Calculated properties

Q: What does r2SCAN ΔSCF on r2SCAN+rVV10 geometries give for a C atom (in C4H12NSi; bonded to 2 H, N and C; C-N 1.50 Å, C-C 1.53 Å) of the adsorbed product of the step O-H* + SiH2(NEt2)2 → O-SiH2(NEt2)* + HNEt2 on ($\bar{1}$11) face of monoclinic-phase HfO$_{2}$ hydroxylated to 2.3 terminal and 2.3 bridging OH nm⁻² with 2.3 coadsorbed H$_{2}$O nm⁻² (adsorbate coverage of 0.76 per nm²) (remark: not checked against measurements; the product may have lower forms)?
A: The core-level C 1s binding-energy shift (relative to C bonded to 2 H, N and C in gaseous SiH2(NEt2)2) is -0.94 eV, the initial-state part of the C 1s shift (relative to C bonded to 2 H, N and C in gaseous SiH2(NEt2)2) is 0.21 eV and the final-state (screening) part of the C 1s shift (relative to C bonded to 2 H, N and C in gaseous SiH2(NEt2)2) is -1.15 eV.

Task: estimate the PBEsol ΔSCF on r2SCAN+rVV10 geometries result for a C atom (in C8H21HfN2S; bonded to 2 H, N and C; one of 4 alike) of the adsorbed product of the step O-Hf(NEt2)3* + H2S → O-Hf(NEt2)2(SH)* + HNEt2 (earlier: Hf(NEt2)4 binds at O-H and loses NEt2 as HNEt2) on α-cristobalite SiO2(101) with 4.9 single silanols per nm² (coverage 0.61 per nm²) (remark: not checked against measurements; the product may have lower forms).
Answer: core-level C 1s binding-energy shift (relative to C bonded to 2 H, N and C in gaseous Hf(NEt2)4, a mean over 8 such atoms) -0.18 eV